Crystal  Case  Theory  Remark  Reacting Mo-O distance at the transition state [Å]  Reacting Cl-Al distance at the transition state [Å]  Reacting Mo-Cl distance at the transition state [Å]  Reacting O-Al distance at the transition state [Å]
a-Al2O3 with a surface OH coverage of 7.2 per nm²  reaction MoCl5 → MoCl4* + Cl* at a full inhibitor layer of hexanethiol (bound by HexSH + OH* → C6H13S* + H2O; 4.5 per nm²), less one molecule per cell,, cell footprint 1.11 nm²  r2SCAN+rVV10  one patch of a glass that a learned potential made; the slab has a lower form  2.04  2.56  2.43  1.89